Q: What does GGA-PBEsol give for Ti3Sb (Cmcm, orthorhombic)?
A: The formation energy is -0.41 eV atom⁻¹.

Q: What does r²SCAN+D3(BJ) give for HfSnS4 (C2/m, monoclinic)?
A: The V/N is 22.8 Å3/atom.

Q: What does GGA-PBEsol give for cubic Laves phase HfCr2?
A: The bulk modulus B0 is 206 GPa.

Task: estimate the HSE12s result for K2RuI6 (Fm-3m, cubic).
Answer: calculated energy band gap 0.39 eV